1. Sc3PdO [Cmcm]: PBEsol D(E) averaged from about 0.2 eV below to about 0.2 eV above E_F 0.833 states/eV per atom, G_H 50.46 GPa, aggregate Young's modulus Y (VRH) 132.7 GPa, isotropic Poisson ratio (VRH) 0.315, longitudinal wave speed c_L in a polycrystal 5.923 km s⁻¹, polycrystalline transverse sound velocity 3.080 km s⁻¹
2. InGa4BAs6 [P-4m2, tetragonal], In-site Al (Al_{In}), 1/4 substitution: PET-OMAD-S (machine-learned potential) substitutional energy -0.7 eV
3. NiGaAlO4 [Imma, orthorhombic]: r²SCAN (remark: not the ground state) unit-cell parameter a 5.695 angstrom, lattice parameter b 5.792 angstrom, unit cell dimension c 8.174 angstrom
4. CuVO3(010) slab [Cm, monoclinic], 7.8 Å thin film: r²SCAN (remark: doubtful) work function 5.2 eV
5. Cr3Ge [Pm-3n], Al substituting for Cr, 1 in 24: LDA D(E) averaged from about 0.4 eV below to about 0.4 eV above E_F 0.778 states/eV per atom
6. Pb4Cd2S3Se3 [C2/m], neutral Pb interstitial, 36-atom cell: HSE06 calculated largest gap near E_F 0.627 eV, calculated gap between the highest occupied and lowest unoccupied levels 0.000 eV
7. AgNiTe2 [R-3m], Pb substituting for Ag, 1 in 7: SOGGA D(E) averaged from about 0.4 eV below to about 0.4 eV above E_F 0.555 states/eV per atom
8. ScPtGe [Pnma], neutral Sc interstitial, 24-atom cell: HSE06 (remark: doubtful: the cell, or its vacuum, may be too small for this result) D(E) averaged from about 0.4 eV below to about 0.4 eV above E_F 0.276 states/eV per atom
9. Sc2Pd3Sn2(11-20) slab [R3m, rhombohedral], 6.8 Å thin film: HSE06 calculated band-gap energy 0.0 eV
10. W5GeSi9 [I4mm, tetragonal], W-site Nb (Nb_{W}) (site 1 of 5), dopant: Nb, 10%: rev-vdW-DF2 D(E) averaged from about 0.4 eV below to about 0.4 eV above E_F 0.183 states/eV per atom
11. Al2CO [I-42d]: GAM bulk modulus B 144 GPa
12. In2Ga2PAs3 [Fmm2, orthorhombic], neutral missing In atom (v_{In}), relative to the pure elements, supercell of 32 atoms: LDA (remark: doubtful: it includes the strain energy of another functional's geometry) formation energy E_f 3.5 eV